First-principles data

Task: estimate the PBEsol result for HgF2 in #62 (under uniaxial strain of +1% in the [100] direction) (remark: without LO-TO splitting).
Answer: highest optical phonon frequency at Γ 369 1/cm

Q: What does PBEsol give for Si5C in #187 (-3% strain along [1-100], no Poisson relaxation) (remark: without LO-TO splitting)?
A: The highest optical phonon frequency at Γ is 726 1/cm.

Q: What does CHGNet 0.3.0 (machine-learned potential) give for InGaPAs in #160 (-4.5% equibiaxial strain in (0001)) (remark: without LO-TO splitting)?
A: The highest optical phonon frequency at Γ is 278 1/cm.

Q: What does r2SCAN give for CaNiN in #131 (remark: without LO-TO splitting)?
A: The highest optical phonon frequency at Γ is 857 1/cm.

Q: What does HSE06 give for TiAg2Au in I4/mmm (remark: doubtful: it relaxed to a cell whose proportions differ from the given one's by over 8%; without LO-TO splitting)?
A: The highest optical phonon frequency at Γ is 208 1/cm.

Q: What does PBEsol give for BaPtBiO6 in #149 (remark: without LO-TO splitting)?
A: The highest optical phonon frequency at Γ is 630 1/cm.

Task: estimate the vdW-DF-cx result for CsBrCl2 in #166 (remark: without LO-TO splitting).
Answer: highest optical phonon frequency at Γ 261 1/cm

Q: What does PET-OMat-S (machine-learned potential) give for CrFe4Pt in #216 (remark: without LO-TO splitting)?
A: The highest optical phonon frequency at Γ is 378 1/cm.

Task: estimate the r²SCAN+D3(BJ) result for ZrSn2S3Se3 in #156 (+1% equibiaxial strain in (0001)) (remark: without LO-TO splitting).
Answer: highest optical phonon frequency at Γ 324 1/cm

Q: What does r2SCAN give for TiV2MoS6 in #146 (remark: without LO-TO splitting)?
A: The highest optical phonon frequency at Γ is 421 1/cm.

Q: What does HSE06 give for Er2PdAg in #123 (remark: doubtful; without LO-TO splitting)?
A: The highest optical phonon frequency at Γ is 129 1/cm.

Q: What does PBEsol give for HfZrCo2Zn in #44 (+2.25% strain along [010], no Poisson relaxation) (remark: without LO-TO splitting)?
A: The highest optical phonon frequency at Γ is 251 1/cm.